First-principles data

Calculations on orthorhombic CoCuGeS4 (space group Imma, #74) with DFT (r2SCAN) yield a static εr of 16.1.

Calculations on positive charge carriers (holes) in orthorhombic Hg2MgSe3 (space group Imm2, #44) with HSE06 + spin-orbit coupling yield a highest power factor normalised by the relaxation time at 300 K with a Seebeck coefficient of magnitude no less than 100 microvolts per K of 7.4 ×10¹⁰ W/(m K² s).